First-principles data

| Crystal | System | Theory | Remark | Initial-state chemical shift of the Ga 1s binding energy from its mean in the defect-free film [eV] | Ga 1s binding energy shift in the initial-state approximation, relative to the same atom without the defect [eV] |
|---|---|---|---|---|---|
| a-InGaZnO₄ (cooling rate 270 K/ps) | Ga atom (bonded to 5 O; 2.57 Å from the defect) at interstitial H (charge -1; as a hydroxyl; nearest metals Ga at 2.5 Å, Ga at 2.6 Å, Zn at 2.6 Å, In at 2.7 Å and Ga at 2.8 Å) | DFT (r2SCAN) | not checked against measurements; a learned potential made the glass; it may ionize in a larger cell; metals trap two of the electrons, and in HSE06 such forms are almost never as stable as charge +1; includes a lasting rearrangement of the glass; without the cell's charged background, about 0.2 eV higher per unit of positive charge; with the core hole its sign may differ | 0.14 | 0.19 |